Calculated properties

Si dangling bond back-bonded to three C atoms near the interface of SiO2 on the polar (0001) and (000-1) faces of 4H-SiC, 0.8 Å into the 4H-SiC from interface 1, the Si face, (0001), of 4H-SiC against SiO2, total charge 0, reaction: Si-H + H′2 → Si-H′ + HH′
functional: HSE06
remark: one path at one site in one model; an end point may not be fully relaxed; the reactants have a lower arrangement; this method missed its lab check
forward reaction barrier: 2.70 eV

near-interface Ga dangling bond backed by three N, SiO2 on the polar faces of GaN, 0.7 Å into the GaN from interface 1, the Ga face, (0001), of GaN against SiO2, total charge 0, reaction: Ga• + HCl → Ga-Cl + H
functional: r2SCAN
remark: one path at one site in one model; the released atom ends up bonded, not free; an end point may not be fully relaxed; more than one step, with one saddle converged; the path dips below its start; not checked against measurements
forward reaction barrier: 0.79 eV